NbAs (space group #109), self-supporting film (orientation (100), thickness 1.21 nm), 7 monolayers | PBEsol on rescaled r²SCAN geometries (remark: functionals differ widely on its moments) | g(EF), electronic density of states per atom at the Fermi level 0.579 states/(eV atom)
hydroxylated alpha-phase Al2O3 (0001) with 15.3 × 10¹⁴ bridging OH groups per cm², C atom (bonded to 3 F and C) of intact adsorbed CF3COOH, at a coverage of 0.73/nm² | PBEsol ΔSCF on r²SCAN+rVV10 geometries (remark: its lab check passed, but had no case like this; partly dissociated, with a bond stretched by over 18%) | carbon 1s ionisation energy referred to the adsorbate-free surface's vacuum level after calibration against a single measured line 296.67 eV
amorphous indium gallium zinc oxide with an atomic ratio of In:Ga:Zn = 2:1:1, In atom (neighbours O at 2.13, 2.15, 2.16, 2.17, 2.21 and 2.56 Å; nearest metal Ga at 3.03 Å; 4.56 Å from the defect) at an O vacancy (charge +1; the missing O was bonded to 1 In, 1 Ga and 1 Zn; nearest metals Ga at 1.6 Å, In at 2.3 Å, Zn at 2.6 Å, Ga at 3.4 Å and Zn at 3.5 Å) | DFT-r2SCAN (remark: not checked against measurements; a learned potential made the glass; this method's Ga and In couplings were 30 to 70% too small in two measured radicals; the isotropic part lacks core polarization; this form is never the stable one in HSE06) | ¹¹⁵In isotropic hyperfine coupling constant 48.3 MHz | principal value of A(¹¹⁵In) with the smallest magnitude 46.8 MHz | middle eigenvalue of the In-115 hyperfine matrix (ordered by magnitude) 47.2 MHz | ¹¹⁵In hyperfine coupling tensor principal component (largest in magnitude) 50.9 MHz
Zn at the Σ11 (113)[1-10] symmetric tilt grain boundary in fcc Ir, substituting for Ir, 8.16 solute atoms per nm² | LAK + Landauer transport (remark: the same calculation in r2SCAN missed its lab check on pure metals' clean boundaries; may not be converged) | ΔRA relative to the clean boundary 0.444 fΩ m² | resistance–area product (RA) 0.742 fΩ m² | average reflection probability R 59.8 % | ballistic Landauer conductance per unit area 0.8061 ×10¹⁵ S/m²
gaseous Hf(tBu)(OMe)3, name: (tert-butyl)trimethoxohafnium | ωB97M-V without VV10//ωB97X-D3(BJ) (remark: not checked against measurements) | mean electronic polarisability at zero frequency 21.8 Å3
gas-phase dissociative electron attachment e⁻ + SiMe3Br → SiMe2Br + CH3⁻ | CCSD(T)//ωB97X-D3(BJ) (remark: not checked against measurements) | thermochemical onset at 0 K 3.87 eV
4H-SiC (space group P63mc), interstitial B, 4H polytype, charge +1, no free-carrier scattering, 1e20 defects/cm³ | HSE06 (partly with r²SCAN force constants) + T-matrix and Boltzmann transport (remark: the same calculation in r2SCAN missed its lab check on dopants that give free carriers; the defect's scattering is probably a little low; from a small supercell, whose images affect the defect strongly) | average defect scattering rate of 2 THz phonons from the force-constant difference alone 0.062 ns⁻¹ | average defect scattering rate of 3 THz phonons from the force-constant difference alone 0.40 ns⁻¹ | average defect scattering rate of 4 THz phonons from the force-constant difference alone 1.9 ns⁻¹ | average defect scattering rate of 6 THz phonons from the force-constant difference alone 55 ns⁻¹ | average defect scattering rate of 8 THz phonons from the force-constant difference alone 96 ns⁻¹ | average defect scattering rate of 12 THz phonons from the force-constant difference alone 83 ns⁻¹
wurtzite Ga0.75Sc0.25N with Lu on 2.08% of the cation sites, stress-free, one quasi-random Ga35Sc12LuN48 cell, uniform polarization reversal through the layered hexagonal structure | r²SCAN+rVV10 | mean anion displacement between the two polarization states, relative to the cations 1.209 Å | anion effective charge Z_eff averaged over its displacement -3.00 e
the reaction Al(N(CH3)2)2* + TiF4* → Al(N(CH3)2)2F* + TiF3* on Al-terminated Al3Ti(110) | rev-vdW-DF2 (remark: this method puts whole depositions too far uphill) | reaction energy relative to isolated adsorbed species, without coadsorbate interactions 0.38 eV
gaseous BH3(py), name: trihydrido(pyridine)boron | binary-encounter-Bethe (BEB) theory on Hartree-Fock orbitals with an ωB97M-V threshold (remark: not checked against measurements) | σ_ion (total, electron impact, 10 eV) 0.0495 Å² | σ_ion (total, electron impact, 12 eV) 0.703 Å² | σ_ion (total, electron impact, 15 eV) 2.26 Å² | σ_ion (total, electron impact, 20 eV) 5.17 Å² | σ_ion (total, electron impact, 30 eV) 9.81 Å² | σ_ion (total, electron impact, 50 eV) 13.8 Å²
gas-phase silylation SiH(N(CH3)2)3 + SiH4 → CH3N(CH3)SiH(SiH3)N(CH3)CH3 + HN(CH3)2 | transition-state theory with Eckart tunneling on PBE0-D3(BJ)//ωB97X-D3(BJ) (remark: not checked against measurements) | log₁₀ of the rate coefficient in cm³ molecule⁻¹ s⁻¹ at 100 °C in the high-pressure limit -37.2 | log₁₀ of the rate coefficient in cm³ molecule⁻¹ s⁻¹ at 200 °C in the high-pressure limit -32.1 | log₁₀ of the rate coefficient in cm³ molecule⁻¹ s⁻¹ at 300 °C in the high-pressure limit -28.8 | log₁₀ of the rate coefficient in cm³ molecule⁻¹ s⁻¹ at 400 °C in the high-pressure limit -26.4
gaseous GeCl(OH)2⁻, singlet, anion of: chlorodihydroxogermanium | ωB97X-D3(BJ) | interatomic distance d(Ge-Cl) 2.418 Å | shortest center-to-ligand Ge-O distance 1.842 Å | longest centre–ligand distance r_max(Ge–O) 1.863 Å | min ∠Cl-Ge-O 90 deg | widest Cl–Ge–O angle 98 deg | angle subtended at Ge by two O atoms 96 deg
cubic diamond (C), Li interstitial (Li_i) | DFT-r2SCAN | closest lithium–carbon distance, charge state 0 1.62 Å
gas-phase electron-impact dissociative ionization e + Sn(SH)3 → Sn(SH)2⁺ + SH + 2e | B2GP-PLYP-D3(BJ)//ωB97X-D3(BJ) (remark: not checked against measurements) | thermochemical onset at 0 K 10.00 eV
hydrolysis of the Ge-H bond of Ge(SiH3)F2-H (SiGe cluster model) in water, neat H₂O, 3 added explicit H₂O, direct route other than the lowest-lying one located, no intermediate adduct | r²SCAN-D4/SMD//B3LYP-D4 (remark: this method missed its lab check; ωB97M-V's barriers for Ge and SiGe are far above those from measured etch rates) | Gibbs free energy of activation ΔG‡ at 25 °C for the greatest climb from the reactants or any previously reached minimum 94.8 kJ/mol
gas-phase dissociative ionization e⁻ + InMe(OiPr) → InMe⁺ + OiPr + 2 e⁻ | CCSD(T)//ωB97X-D3(BJ) (remark: not checked against measurements) | thermochemical onset at 0 K 9.39 eV
the reaction Co(CH2CHCH2)(CO)2* → Co(CH2CHCH2)(CO)* + CO* on Co(0001) | harmonic transition-state theory on optB88-vdW//rev-vdW-DF2 (remark: the same calculation in rev-vdW-DF2 missed its lab check on barriers; the saddle has no imaginary mode on a rigid slab) | lg(k_fwd/s⁻¹) at 200 °C 10.7 | lg(k_fwd/s⁻¹) at 300 °C 11.2 | lg(k_fwd/s⁻¹) at 400 °C 11.5 | log10 of the reverse reaction rate per site in s⁻¹ at unit coverages and 300 °C 10.1
clean (110) surface of tungsten, Mo(CO)6 adsorbed on a full inhibitor layer of 1-hexyne (bound by BuCCH → C6H9* + ½ H2; 5.4 per nm²), A = 1.48 nm², P = 10 Pa | transition-state theory on optB88-vdW//r²SCAN+rVV10 (remark: not checked against measurements; with estimated vibrations) | log10 of the equilibrium fractional coverage by the intact molecule at 250 °C, ignoring reactions -7.7
NiAl(110) with 1.1 Cl per nm² on its terrace, etch step *Ni + *Cl → NiCl(g) (the Ni is an adatom, and takes Cl from the terrace), 0.92 nm² cell | RPBE//r²SCAN+rVV10 (remark: not checked against measurements; the open-shell product is less sure) | desorption energy of the product molecule 2.75 eV
a-In-Ga-O (cation ratio In:Ga = 2:1), O atom (bonded to 3 In; 1.54 Å from the defect) at an O vacancy holding two H (charge +2; as one H on metal and a hydroxyl; the missing O was bonded to 3 In and 1 Ga; nearest metals In at 2.1 Å, Ga at 2.1 Å, In at 2.4 Å, In at 2.6 Å and In at 3.3 Å) | DFT-r2SCAN (remark: not checked against measurements; a learned potential made the glass; without the cell's charged background, about 0.2 eV higher per unit of positive charge; with the core hole its sign may differ) | ΔEB(O 1s, initial state) with respect to the pristine-film O average -0.10 eV | initial-state O 1s core-level binding energy shift relative to the same atom in the defect-free structure 0.29 eV
a-InGaZnO4 (low density, 4.75 g/cc), O atom (bonded to 2 In and 1 Ga; 2.62 Å from the defect) at interstitial H (charge -1; as H on metal; nearest metals In at 1.9 Å, Zn at 1.9 Å, In at 2.3 Å, Ga at 3.1 Å and In at 3.3 Å) | HSE06 on r²SCAN geometries (remark: such values missed their lab check; a learned potential made the glass; usually not the lowest form at this charge; includes a lasting rearrangement of the glass) | C_Q(¹⁷O) 4.34 MHz
gaseous SiHFI⁻, singlet, anion of: fluoroiodosilyl radical | ωB97X-D3(BJ) | Hirshfeld charge on Si -0.12 e | Hirshfeld charge on H -0.16 e | Hirshfeld charge on F -0.29 e | Hirshfeld charge on I -0.43 e
NH3 oxidative addition at Ir(Me-amd)(CO) forming IrH(Me-amd)(NH2)(CO) in the gas phase, Me-amd: N,N'-dimethylacetamidinate | transition-state theory with Eckart tunneling on ωB97M-V//ωB97X-D3(BJ) (remark: this method missed its lab check on rates; overstated, as the saddle lies below the reactants; may be far slower at low pressure) | decadic logarithm of the fraction of reactive collisions in the infinite-pressure limit at 100 °C 0.0 | decadic logarithm of the fraction of reactive collisions in the infinite-pressure limit at 200 °C -0.3 | decadic logarithm of the fraction of reactive collisions in the infinite-pressure limit at 300 °C -0.8 | decadic logarithm of the fraction of reactive collisions in the infinite-pressure limit at 400 °C -1.3
monolayer of NbOBr2 isostructural with NbOI2, polar mode amplitude set to zero at the polar-phase cell parameters, biaxial strain -4% | DFT-r2SCAN (remark: not checked against measurements; it has no polar well) | E − E_polar 0.0 meV per 8-atom cell
gas-phase ion-pair formation e⁻ + GaCl(OEt) → GaCl⁻ + OEt⁺ (rearranged) + e⁻ | ωB97M-V//ωB97X-D3(BJ) (remark: not checked against measurements) | thermochemical onset at 0 K 7.45 eV
gas-phase DEA reaction YI2 + e⁻ → YI⁻ + I | PBE0-D3(BJ)//ωB97X-D3(BJ) (remark: not checked against measurements; includes a large, rough spin-orbit shift) | thermochemical onset at 0 K 2.80 eV
Si(001)-(2×1):H surface, apart from the reacting sites, reaction SiH2Cl2(g) → SiHCl2* + H* (dissociative adsorption; SiHCl2 goes to the Ge atom and H to the Si atom) at the two atoms of one dimer (bare Si and bare Ge), surface cell area 2.36 nm² | HSE06-D3(BJ)//r²SCAN+rVV10 (remark: r2SCAN+rVV10 missed its lab check on barriers) | transition-state energy relative to the adsorbed state 0.20 eV | ΔE‡ measured from the infinitely separated reactants -0.33 eV | energy barrier of the reverse step 2.03 eV | overall energy barrier (largest rise from any state to a later one) 0.20 eV
formation of [VO2(C2H3O2)(OH)]⁻ and H2O from [VO2(OH)2]⁻ and C2H4O2 in aqueous media, ligand, in any protonation state: acetate | LC-ωPBE-D3(BJ)/SMD//B3LYP-D4 with no outer waters (remark: not checked against measurements, and ωB97M-V/SMD's mean absolute error on binding constants is 8.1 log units) | decadic logarithm of Keq at 25 °C 0.2
w-AlN, stress-free, uniform polarization reversal through the layered hexagonal structure | DFT (LDA) (remark: not checked against measurements) | polarisation switching barrier 194.1 meV per formula unit
a CuInP2S6-type monolayer of CuInP2S6, at +1% biaxial strain, in a form with no polar shift, on the polar form's lattice | DFT (LDA) (remark: not checked against measurements) | total energy referenced to the polar configuration 240.51 meV per 10-atom cell
ordered Hf0.5Zr0.5O2 (space group #7), substitutional Cu on the Hf site (Cu_Hf), polar orthorhombic phase, Hf and Zr in alternate (001) planes, charge +1, spin 2, about C1 symmetry, nucleus: O with 1 Cu at 2.04 Å, 1 Zr at 2.38 Å and 1 Hf at 2.39 Å, 2.04 Å from the atom with the most spin, mean of 2 alike | PBEsol on HSE06 geometries (remark: this charge is never the stable one; a lower, rearranged state exists; not a gapped ground state in this method) | Fermi contact hyperfine coupling a_iso of ¹⁷O -15.8 MHz | anisotropic part b of the ¹⁷O hyperfine interaction (A∥ = a_iso + 2b) -18.0 MHz | ¹⁷O quadrupole coupling constant -6.70 MHz | Voronoi atomic spin population ρ 0.779 electrons
a-Ga-Zn-O (cation ratio Ga:Zn = 1:2), O atom (neighbours Ga at 1.82 Å (which has 3 O), Zn at 1.96 Å (5 O), Zn at 2.04 Å (4 O); 3.03 Å from the defect) at an O vacancy (charge +1; the missing O was bonded to 1 Ga and 2 Zn; nearest metals Zn at 1.4 Å, Ga at 1.8 Å, Zn at 3.0 Å, Zn at 3.3 Å and Ga at 3.4 Å) | HSE06 on r²SCAN geometries (remark: not checked against measurements; a learned potential made the glass; this form is never the stable one in HSE06) | contact hyperfine parameter for O-17 -37.2 MHz | ¹⁷O HFC tensor principal value of least magnitude -25.3 MHz | ¹⁷O hyperfine tensor eigenvalue of second-largest magnitude -25.9 MHz | principal value of A(¹⁷O) with the largest magnitude -60.6 MHz